When ZnCuAgY3Cd3 (P-6, No. 174) is calculated with SCAN, the electronic density of states near the Fermi level (within about 0.2 eV) is 0.674 states/eV per atom. When PdCo2PtGe2 (palladium cobalt platinum germanide) (Amm2, No. 38) (at 4.5 gigapascals) is calculated with DFT-HSE06, the magnetic moment is 0.00 μB/atom.